Calculated properties

PET-OMat-S (machine-learned potential) run on NbO₅Ta (P2₁/m), -2.4% strain applied along the [010] axis finished: mean atomic volume = 14.0 Å³/atom
PBEsol run on O₈Si₃Sn (Cmmm), -1.2% strain applied along the [100] axis finished: lowest optical-branch frequency at the BZ center (negative for an imaginary mode) = 172.5 cm-1, one-third of the trace of the high-frequency dielectric tensor = 3.748, zero-frequency electronic refractive index (directional average) = 1.936
PET-OMat-S+D3(BJ) (machine-learned potential) run on MoS₂Se₂W (P6̄m2), +3% isotropic strain within the (0001) plane finished: strain energy = 24.69 meV atom⁻¹, mean in-plane stress (negative in compression) = 6.807 GPa
r²SCAN run on CdSSeZn (P3m1) finished: directionally averaged hole effective mass (harmonic mean) = 0.397 m_e
PBE run on C15 TaV2 (Fd-3m), -0.75% uniaxial strain along [001] finished: calculated density = 10.33 g/cm3, nearest-neighbor distance averaged over all atoms = 2.661 Å, shortest Ta–neighbor distance in the first coordination shell = 2.944 Å, maximum distance from Ta to its first-shell neighbors = 3.091 Å, mean transverse strain ε_trans = 0.301 %
LAK run on AgIn₆Ni₃ (P3m1), -3.6% biaxial strain parallel to (112̄0), zero out-of-plane strain finished: theoretical band gap = 0.00 eV
SCAN run on CsF₄Sc (I4̄m2) finished: average electron effective mass = 2.83 m_e
PBEsol run on CoNi₃Pt₈ (Pm3̄m) finished: magnetic moment = 0.68 μB per atom